DFT results

Q: What does r²SCAN give for the (21-30) face of ScNi5 (P6/mmm)?
A: The surface energy γ is 2.25 J m-2.

Task: estimate the r²SCAN result for the (11-21) face of β-Nb2N.
Answer: surface energy γ 2.36 J m-2

Q: What does r²SCAN give for the (211) face of L21 Co2TaGa?
A: The surface energy γ is 2.89 J m-2.

Q: What does r2SCAN+rVV10 give for the (110) surface of Se2I2 (Aea2)?
A: The surface energy γ is 0.21 J m-2.

Q: What does r2SCAN+U give for the (20-3) surface of Pb8Ti8O23 (Pm) (remark: may be polar)?
A: The surface energy γ is 0.86 J m-2.

Q: What does r²SCAN give for the (302) face of pyrite-type PdN2 (remark: perhaps lowered by a distortion)?
A: The surface energy γ is 0.49 J m-2.

Task: estimate the r²SCAN result for the (111) face of AgAsF6 (Fm-3m).
Answer: surface energy γ 0.11 J m-2

Q: What does r²SCAN give for the (101) face of RaAlSi5O2N7 (P1)?
A: The surface energy γ is 2.07 J m-2.

Q: What does r²SCAN give for the (601) face of V8MoCr2 (C2/m)?
A: The surface energy γ is 2.61 J m-2.

Q: What does r²SCAN give for the (10-17) face of Fe2Co2Ge (R-3m)?
A: The surface energy γ is 2.19 J m-2.

Q: What does r²SCAN give for the (10-11) face of CaMn6GaGe5 (P-6m2)?
A: The surface energy γ is 1.23 J m-2.

Task: estimate the r²SCAN result for the (10-11) face of PuNi3-type YNi3.
Answer: surface energy γ 1.85 J m-2

Q: What does r²SCAN give for the (20-1) surface of CsLiCd3O4 (Cm) (remark: may be polar)?
A: The surface energy γ is 0.59 J m-2.

Q: What does r²SCAN give for the (01-11) face of alpha-Mg3Sb2?
A: The surface energy γ is 0.57 J m-2.

Task: estimate the r²SCAN result for the (10-14) face of KInO2 (R-3m).
Answer: surface energy γ 0.59 J m-2

Task: estimate the r²SCAN result for the (331) face of Al8SbAs7 (F-43m) (remark: may be polar).
Answer: surface energy γ 1.03 J m-2

Task: estimate the r²SCAN result for the (021) surface of Fe6Ge5 (C2/m).
Answer: surface energy γ 1.19 J m-2

Task: estimate the r²SCAN result for the (11-23) face of ZrNb7 (R-3m).
Answer: surface energy γ 2.15 J m-2

Q: What does r²SCAN give for the (0001) surface of MgTi4Co5 (R-3m)?
A: The surface energy γ is 2.13 J m-2.

Task: estimate the r²SCAN result for the (10-10) face of V2CAs (P63/mmc).
Answer: surface energy γ 1.60 J m-2

Task: estimate the r²SCAN result for the (112) face of Al4C2SeS (I-4) (remark: may be polar).
Answer: surface energy γ 2.01 J m-2

Task: estimate the r²SCAN result for the (100) face of Sm3Mg2Al (P4/mmm).
Answer: surface energy γ 1.11 J m-2

Task: estimate the r²SCAN result for the (210) surface of B2 MnNi (Pm-3m).
Answer: surface energy γ 2.19 J m-2

Task: estimate the r²SCAN result for the (111) face of TiCo7 (Fm-3m).
Answer: surface energy γ 2.39 J m-2